{"formula": "Zr2Ta2Pt4SiGe3", "sg": "Pm", "case": "(1+1) SL", "xc": "r2SCAN", "density [g/cm³]": 13.34, "mean distance to the nearest neighbour [Å]": 2.542, "lattice constant a [Å]": 6.550, "lattice constant b [Å]": 3.936, "lattice constant c [Å]": 7.585, "β of the conventional cell [°]": 90.08}
{"formula": "Ta-Ti-Nb-Mo compound TaTiNbMo3", "sg": "P2/c", "case": "(2+2) SL", "xc": "r2SCAN", "density [g/cm³]": 10.23, "mean distance to the nearest neighbour [Å]": 2.725, "lattice constant a [Å]": 6.469, "lattice constant b [Å]": 6.389, "lattice constant c [Å]": 10.17, "β of the conventional cell [°]": 109.7}
{"formula": "Ga2SbAs", "sg": "P3m1", "case": "(1+1) SL", "xc": "r2SCAN", "density [g/cm³]": 5.409, "mean distance to the nearest neighbour [Å]": 2.513, "lattice constant a [Å]": 4.163, "lattice constant c [Å]": 6.876, "mean distance from As to its 4 nearest neighbours [Å]": 2.510, "mean distance from Sb to its 4 nearest neighbours [Å]": 2.610}
{"formula": "Mo-Al-Pt compound Mo6AlPt", "sg": "Pm-3", "case": "(1+1) SL", "xc": "r2SCAN", "density [g/cm³]": 10.78, "mean distance to the nearest neighbour [Å]": 2.526, "lattice constant a [Å]": 4.972, "mean distance from Al to its 12 nearest neighbours [Å]": 2.770, "mean distance from Pt to its 12 nearest neighbours [Å]": 2.790}
{"formula": "PdTeSe", "sg": "P3m1", "case": "(1+1) SL", "xc": "r²SCAN+D3(BJ)", "density [g/cm³]": 7.924, "mean distance to the nearest neighbour [Å]": 2.609, "lattice constant a [Å]": 3.903, "lattice constant c [Å]": 4.972, "mean distance from Te to its 3 nearest neighbours [Å]": 2.657, "mean distance from Se to its 3 nearest neighbours [Å]": 2.585}
{"formula": "ZrCrV4C2 (zirconium chromium vanadium carbide)", "sg": "C2/m", "case": "(2+2) SL", "xc": "r2SCAN", "density [g/cm³]": 6.583, "mean distance to the nearest neighbour [Å]": 2.194, "lattice constant a [Å]": 9.200, "lattice constant b [Å]": 3.011, "lattice constant c [Å]": 13.54, "β of the conventional cell [°]": 93.34}
{"formula": "Cd2ZnHgS4 (cadmium zinc mercury sulfide)", "sg": "Pm", "case": "(1+1) SL", "xc": "r2SCAN", "density [g/cm³]": 5.346, "mean distance to the nearest neighbour [Å]": 2.443, "lattice constant a [Å]": 7.076, "lattice constant b [Å]": 4.066, "lattice constant c [Å]": 7.094, "β of the conventional cell [°]": 109.6}
{"formula": "BeCu2SiSe2S2", "sg": "Amm2", "case": "(1+1) SL", "xc": "r2SCAN", "density [g/cm³]": 4.411, "mean distance to the nearest neighbour [Å]": 2.207, "lattice constant a [Å]": 3.697, "lattice constant b [Å]": 7.255, "lattice constant c [Å]": 10.84}
{"formula": "Rh-Cu-Ni compound Rh2Cu3Ni3", "sg": "Pmmn", "case": "(2+2) SL", "xc": "PBEsol", "density [g/cm³]": 10.20, "mean distance to the nearest neighbour [Å]": 2.508, "lattice constant a [Å]": 3.594, "lattice constant b [Å]": 7.178, "lattice constant c [Å]": 7.224, "mean distance from Ni to its 12 nearest neighbours [Å]": 2.529}
{"formula": "fluorite-type copper dialuminide", "xc": "r2SCAN", "density [g/cm³]": 4.146, "mean distance to the nearest neighbour [Å]": 2.482, "lattice constant a [Å]": 5.732, "mean distance from Cu to its 8 nearest neighbours [Å]": 2.482, "lab value": "CuAl2 (θ, I4/mcm): density = 4.36 g/cm³"}
{"formula": "CaMnO2 (calcium manganese oxide)", "sg": "P4/mmm", "case": "(1+1) SL", "xc": "r2SCAN", "remark": "not the ground state", "density [g/cm³]": 4.246, "mean distance to the nearest neighbour [Å]": 2.306, "lattice constant a [Å]": 3.282, "lattice constant c [Å]": 4.612, "mean distance from Ca to its 6 nearest neighbours [Å]": 2.316, "mean distance from Mn to its 6 nearest neighbours [Å]": 2.316}
{"formula": "TiSnS4 (titanium tin sulfide)", "sg": "Imma", "case": "(1+1) SL", "xc": "r2SCAN", "density [g/cm³]": 3.719, "mean distance to the nearest neighbour [Å]": 2.473, "lattice constant a [Å]": 6.982, "lattice constant b [Å]": 7.332, "lattice constant c [Å]": 10.29, "mean distance from Sn to its 6 nearest neighbours [Å]": 2.565}
{"formula": "V-Pd-Ir-Pt compound VPdIr2Pt2", "sg": "C2/m", "case": "(1+1) SL", "xc": "r2SCAN", "density [g/cm³]": 17.89, "mean distance to the nearest neighbour [Å]": 2.715, "lattice constant a [Å]": 4.717, "lattice constant b [Å]": 8.229, "lattice constant c [Å]": 4.721, "β of the conventional cell [°]": 109.3}
{"formula": "Pd-Ag-Hg compound Pd2AgHg", "sg": "P4/mmm", "xc": "r2SCAN", "density [g/cm³]": 12.89, "mean distance to the nearest neighbour [Å]": 2.792, "lattice constant a [Å]": 3.283, "lattice constant c [Å]": 6.230, "mean distance from Hg to its 8 nearest neighbours [Å]": 2.803}
{"formula": "Hf-Ga-Sn compound HfGaSn2", "sg": "I4/mmm", "xc": "r2SCAN", "density [g/cm³]": 9.449, "mean distance to the nearest neighbour [Å]": 3.039, "lattice constant a [Å]": 4.297, "lattice constant c [Å]": 9.243, "mean distance from Hf to its 12 nearest neighbours [Å]": 3.116}
{"formula": "TaTiNb4Mo6", "sg": "Cmmm", "case": "2 + 2 superlattice", "xc": "r2SCAN", "density [g/cm³]": 9.844, "mean distance to the nearest neighbour [Å]": 2.771, "lattice constant a [Å]": 4.541, "lattice constant b [Å]": 13.62, "lattice constant c [Å]": 12.83, "mean distance from Ti to its 8 nearest neighbours [Å]": 2.780}
{"formula": "Hf4ZrTiN2 (hafnium zirconium titanium nitride)", "sg": "Cmmm", "case": "(1+1) SL", "xc": "r2SCAN", "density [g/cm³]": 10.72, "mean distance to the nearest neighbour [Å]": 2.205, "lattice constant a [Å]": 4.756, "lattice constant b [Å]": 9.081, "lattice constant c [Å]": 6.318, "mean distance from Zr to its 2 nearest neighbours [Å]": 2.378}
{"formula": "Mn4FeCoGe2 (manganese iron cobalt germanide)", "sg": "P-4m2", "case": "(1+1) SL", "xc": "PBEsol", "remark": "doubtful", "density [g/cm³]": 8.866, "mean distance to the nearest neighbour [Å]": 2.440, "lattice constant a [Å]": 3.987, "lattice constant c [Å]": 5.653, "mean distance from Co to its 8 nearest neighbours [Å]": 2.447, "mean distance from Fe to its 8 nearest neighbours [Å]": 2.440}
{"formula": "Fe2Co2PtNi", "sg": "P6/mmm", "case": "2 + 2 superlattice", "xc": "PBEsol", "density [g/cm³]": 11.64, "mean distance to the nearest neighbour [Å]": 2.366, "lattice constant a [Å]": 4.010, "lattice constant c [Å]": 9.905, "mean distance from Co to its 11 nearest neighbours [Å]": 2.514, "mean distance from Fe to its 11 nearest neighbours [Å]": 2.513}
{"formula": "Zr-Ti-Ni-Pd compound ZrTiNi2Pd2", "sg": "Cmmm", "case": "(1+1) SL", "xc": "r2SCAN", "density [g/cm³]": 8.701, "mean distance to the nearest neighbour [Å]": 2.656, "lattice constant a [Å]": 4.655, "lattice constant b [Å]": 8.438, "lattice constant c [Å]": 4.560, "mean distance from Ni to its 10 nearest neighbours [Å]": 2.725}
{"formula": "L12 TiZn3", "sg": "Pm-3m", "xc": "r2SCAN", "density [g/cm³]": 6.931, "mean distance to the nearest neighbour [Å]": 2.744, "lattice constant a [Å]": 3.881, "mean distance from Zn to its 12 nearest neighbours [Å]": 2.744, "lab value": "a = 3.94 Å (cubic)"}
{"formula": "MnAsTe2", "sg": "R-3m", "case": "(1+1) SL", "xc": "PBEsol", "density [g/cm³]": 6.753, "mean distance to the nearest neighbour [Å]": 2.842, "lattice constant a [Å]": 4.046, "lattice constant c [Å]": 20.03, "mean distance from As to its 6 nearest neighbours [Å]": 2.933, "mean distance from Mn to its 6 nearest neighbours [Å]": 2.812}
{"formula": "Nb10CuAg", "sg": "Cmmm", "case": "2 + 2 superlattice", "xc": "r2SCAN", "density [g/cm³]": 8.749, "mean distance to the nearest neighbour [Å]": 2.773, "lattice constant a [Å]": 4.601, "lattice constant b [Å]": 13.45, "lattice constant c [Å]": 13.50, "mean distance from Cu to its 14 nearest neighbours [Å]": 2.993}
{"formula": "Pd-Pt-Ru compound Pd5Pt5Ru2", "sg": "Pmma", "case": "(2+2) SL", "xc": "r2SCAN", "density [g/cm³]": 15.91, "mean distance to the nearest neighbour [Å]": 2.725, "lattice constant a [Å]": 11.78, "lattice constant b [Å]": 3.889, "lattice constant c [Å]": 7.792, "mean distance from Pt to its 12 nearest neighbours [Å]": 2.764}